crystal  symmetry  method  r2SCAN gap with the coupling [eV]
CoC34O4  R-3m, No. 166  r2SCAN + spin-orbit coupling  1.28